Computed values

MgAl2O4 (magnesium aluminium oxide) in Fd-3m, spinel, (111)[11-2] shear, all other stress components relaxed / r2SCAN (remark: past the first instability in r2SCAN) / shortest interatomic distance d(Mg–O) at the highest stress for pairs that were neighbours before straining: 1.96 Å / d_max(Mg–O) at peak stress over pairs that are neighbors at zero strain: 2.30 Å / shortest interatomic distance d(Al–O) at the highest stress for pairs that were neighbours before straining: 1.73 Å / d_max(Al–O) at peak stress over pairs that are neighbors at zero strain: 2.21 Å